Q: What does r2SCAN give for BaV₂O₆·H₂O (No. 19)?
A: The computed band-gap energy is 3.53 eV.